1. NaBaAlH6 (F-43m, #216): r2SCAN E_f -0.41 eV per atom
2. Mo2C (dimolybdenum carbide) (P-31m, #162): r2SCAN E_f -0.11 eV per atom; vs measured: Mo2C (phase not stated): formation enthalpy = -10.9 kcal/mol, or -0.158 eV/atom (298 K)